Simulation summary

When Ni2In3 (space group P-3m1, #164) is calculated with PBE, the bulk modulus B is 94 GPa. We ran r²SCAN+rVV10 on Tl2P2S6 (space group Immm) and found that its bulk modulus B is 21 GPa. When Rb2PuCl5 (space group Pnma) is calculated with r²SCAN+rVV10, the bulk modulus B is 22 GPa. We ran r2SCAN on LiMgB (space group P63/mmc, #194) and found that its bulk modulus B is 46 GPa. When sodium trititanate (space group P21/m, #11) is calculated with r²SCAN+rVV10, the bulk modulus B is 108 GPa. We ran r2SCAN on RbSi3As3 (space group P2/m, #10) and found that its bulk modulus B is 29 GPa. When CaNb2O4 (space group Pmc21) is calculated with r2SCAN, the bulk modulus B is 160 GPa. We ran r2SCAN on YAl2Ge (space group P4/mmm) and found that its bulk modulus B is 78 GPa. We ran PBE on Li3TaSe4 (space group P-43m) and found that its bulk modulus B is 10 GPa. When ordered TlW1.5Mo1.5Te3 (space group P-6, #174) is calculated with r2SCAN, the bulk modulus B is 38 GPa. We ran r2SCAN on WNiSi (space group Cmcm, #63) (no spin) and found that its bulk modulus B is 289 GPa. In experiments on NaF (villiaumite, Fm-3m), the bulk modulus is 46.7 GPa (isothermal, static compression). When sodium fluoride (space group I41md, #109) is calculated with r²SCAN+rVV10, the bulk modulus B is 55 GPa. We ran r2SCAN on Hf3Ta2N3 (space group I4/mmm, #139) and found that its bulk modulus B is 251 GPa. We ran r2SCAN on WFeB (space group Pnma, #62) and found that its bulk modulus B is 286 GPa. We ran r2SCAN on ZnCo2Ti3N3 (space group P4/mmm, #123) and found that its bulk modulus B is 231 GPa. We ran r²SCAN+rVV10 on LiAu2I3 (space group C2/m, #12) and found that its bulk modulus B is 13 GPa.